Calculated properties

HSE06 on r2SCAN+rVV10 geometries predicts that single-layer Ga2S3 with an α-In2Se3-type structure (at -2% biaxial strain, in a form with sixfold metals and the middle anion centred (AbCaB), on the polar form's lattice) (remark: not checked against measurements) has an energy relative to the polar form of 389.40 meV per 5-atom cell.

PBEsol predicts that a monolayer of In2Se3 based on the α-In2Se3 structure (at +2% biaxial strain, in a form with sixfold metals and the middle anion moved along a lattice vector, on the polar form's lattice) (remark: not checked against measurements) has an energy relative to the polar form of 51.68 meV per 5-atom cell.